First-principles data

In-Ga-O in the amorphous phase (In:Ga at. ratio 1:5), O atom (bonded to 1 In and 2 Ga at 1.85 to 2.16 Å), sample 6, generated by quenching, no defect introduced / r2SCAN (remark: such values missed their lab check; a learned potential made the glass) / ¹⁷O quadrupolar coupling constant C_Q: 5.49 MHz / electric field gradient asymmetry parameter: 0.37
NbAl3 (space group I4/mmm), cleavage along the (101) plane, D0_22, non-planar stepped separation, surface cell a = 5.07 Å, b = 7.42 Å, γ = 73° / PBEsol on rescaled r²SCAN geometries (remark: not checked against measurements; may be of another magnetic state) / work of cleavage into two relaxed surfaces with the energetically most favourable structure found at the r2SCAN level: 4.27 J/m²
O vacancy in the near-interface region of the SiO2/4H-SiC stack with polar interfaces, model 3, 3.2 Å inside the amorphous SiO2 layer from interface 1, which it forms with the Si face ((0001)) of 4H-SiC, at a site with 2 bonds to Si / HSE06 (remark: one site in one model; one charge is only metastable; this method missed its lab check) / E_opt(-2 → -1) above E_V of 4H-SiC: 2.44 eV / ionic relaxation energy in charge state -1 after a vertical transition from charge state -2: 1.14 eV / ΔQ (-1/-2): 3.0 amu^½ Å
GaAlSb2 (space group P-4m2), Gd-on-Al substitution (Gd_Al), atomically ordered alloy, growth limit most favourable to defect formation, gadolinium and aluminum chemical potentials of -2.44 and -0.1 eV, respectively, measured from the elements / r²SCAN+rVV10 with HSE06 band edges (remark: the guest's 4f shell is frozen; not checked against measurements) / E_form at the VBM (q = +2): 3.10 eV / E_form at the VBM (q = 0): 2.47 eV / formation energy ΔE_f with the Fermi level at the center of the bandgap: 2.47 eV
H loss from SiH3CH3* to give SiH2CH3* and H* on the Si-terminated (112) facet of tetragonal-phase MoSi2 already carrying 5.6 I adatoms per nm², A = 1.24 nm² / harmonic transition-state theory on r²SCAN+rVV10//rev-vdW-DF2 (remark: the same calculation in rev-vdW-DF2 missed its lab check on clean surfaces' barriers; the barrier may be far too high, as the path may not begin at the reactant's lowest pose; the surface itself rearranges; the layer rearranges into a higher form than its reference, and a lower one may exist; the search may have missed a lower arrangement of the layer) / log10 of the unblocked reaction probability per gas-surface encounter at 300 °C (no blocking by the layer): -9.0
(101) surface of α-cristobalite SiO2 with 4.9 Q³ silanols/nm², band of the Si-O stretch of O bonded to Hf and Si (mixed with the Hf-O stretch of O bonded to Hf and Si; one mode per cell) at the reacting site before the step O-HfCl3* + O → O-HfOCl2* + Cl (earlier: HfCl4 binds at O-H and loses Cl as HCl), simulation cell of 1.6 nm² / PBEsol / avg. bond length (stretching bonds): 1.629 angstrom
Al4Sb3As (space group P-43m), C on As's site, an ordered alloy / r²SCAN+rVV10 / number of unpaired electrons in the 0 charge state: 1 / number of unpaired electrons in the -1 charge state: 0.0 / on-site magnetic moment of C in the 0 charge state, integrated over the PAW sphere: 0.00 μ_B
In-Zn-O in the amorphous phase (In:Zn at. ratio 1:5), O atom (neighbours Zn at 1.92 Å (which has 4 O), Zn at 1.95 Å (3 O), Zn at 2.04 Å (4 O), Zn at 2.08 Å (4 O); 3.32 Å from the defect) at an O vacancy (charge 0; the missing O was bonded to 1 In and 3 Zn; nearest metals Zn at 1.7 Å, In at 1.8 Å, Zn at 2.1 Å, Zn at 2.2 Å and Zn at 3.2 Å) / r2SCAN (remark: such values missed their lab check; a learned potential made the glass; includes a lasting rearrangement of the glass) / ¹⁷O quadrupolar coupling constant C_Q: 3.66 MHz / electric field gradient asymmetry parameter: 0.10
polar o-Hf0.5Zr0.5O2 with 12.5% of the cations replaced by Pr and 3.12% of the O sites left vacant as compensation, no applied stress, one SQS realization with cell contents Hf14Zr14Pr4O62 / LDA (remark: not checked against measurements) / lattice parameter a: 5.226 angstrom / lattice parameter b: 5.060 angstrom / cell length c: 5.109 angstrom
4H-SiC, Al–Al defect pair (Al_Si–Al_Si), kk configuration on Si sites, total magnetic moment 2 μ_B for q = 0 and 1 μ_B for q = -1, metastable configuration for q = -1 / r2SCAN (remark: the spin is unsure; a lower electronic state was found; such values missed their lab check) / Franck–Condon shift d_FC in charge state 0, from the geometry of charge state -1: 0.10 eV / electron–phonon coupling strength (Huang–Rhys factor) in charge state 0, from the geometry of charge state -1: 0.96 / effective phonon energy ħΩ in charge state 0, along the 0/-1 configuration coordinate: 51 meV / Franck–Condon shift d_FC in charge state -1, from the geometry of charge state 0: 0.10 eV / electron–phonon coupling strength (Huang–Rhys factor) in charge state -1, from the geometry of charge state 0: 0.98 / effective phonon energy ħΩ in charge state -1, along the 0/-1 configuration coordinate: 55 meV
fluorine-on-oxygen substitutional defect in amorphous indium-gallium-zinc oxide (In:Ga:Zn molar ratio of 2:3:1), O site with Ga–O = 1.87 Å and In–O = 2.12, 2.14 Å before defect formation / r2SCAN (remark: a learned potential made the glass; not checked against measurements; one site in one model) / Fermi level, counted upwards from the conduction band minimum, at which the ion takes two electrons and parts into a neutral O vacancy and a distant ion (charge +1): 0.47 eV
Ga-Zn-O in the amorphous phase (Ga:Zn at. ratio 1:5), H atom (of a hydroxyl; nearest O at 0.968 and 2.56 Å; its O has Zn at 2.01 Å (which has 4 O), Zn at 2.06 Å (4 O), Zn at 2.10 Å (4 O)) at interstitial H (charge +1; as a hydroxyl; nearest metals Zn at 2.6 Å, Zn at 2.6 Å, Zn at 2.7 Å, Zn at 3.1 Å and Ga at 3.4 Å) / r2SCAN (remark: such values missed their lab check, which had only other elements; a learned potential made the glass; includes a lasting rearrangement of the glass) / quadrupolar coupling C_Q(²H): 0.292 MHz / electric field gradient asymmetry parameter: 0.01
cobalt adatom on magnesium (0001) / r²SCAN+rVV10 / shortest adatom–Mg bond length at the saddle point of the hop with the lowest activation energy: 2.56 angstrom / h_TS of the easiest hop (zero at the clean surface's outermost atom): 1.62 angstrom / abs(m_s) of the adatom from Hirshfeld partitioning, saddle point of the lowest-barrier hop: 2.04 μ_B
F/NH-terminated β-Si3N4(0001) (6.0 F/nm², 6.0 NH/nm²), etch step (*N)2SiF2 + HCl(g) → (*N)SiClF2 + *NH (HCl breaking the Si-N back bond; once the site has reacted with 1 HF; the site also has a dative bond to *NH2), in-plane cell area of 1.50 nm² / r²SCAN+rVV10 (remark: not checked against measurements) / adsorption energy E_ads before reaction (negative = exothermic): -0.36 eV
β-Ga2O3 (space group C2/m), Li–Al defect pair (Li_Ga–Al_Ga), charge -1, spin 1/2, on the Ga site with 4 O at a mean 1.84 Å and the Ga site with 6 O at a mean 2.00 Å, about C1 symmetry, nucleus: Ga with 6 O at 1.84 to 2.15 Å, 4.28 Å from the atom with the most spin / r²SCAN on HSE06 geometries / ⁶⁹Ga quadrupole coupling constant: -26.6 MHz / local spin population from Voronoi analysis: 0.000 electrons
amorphous In-Ga-Zn oxide (In:Ga:Zn = 4:1:1), O atom (neighbours Zn at 1.91 Å (which has 4 O), In at 2.07 Å (5 O), In at 2.15 Å (4 O); 3.46 Å from the defect) at an O vacancy (charge 0; the missing O was bonded to 3 In and 1 Zn; nearest metals In at 1.9 Å, In at 2.2 Å, Zn at 2.5 Å, In at 2.6 Å and Ga at 3.2 Å) / r²SCAN with half a core hole (remark: such values missed their lab check; a learned potential made the glass) / O K-edge XAS onset shift vs. the same atom in the defect-free structure: -0.94 eV / O K-edge NEXAFS centroid shift referenced to the same atom without the defect: 0.14 eV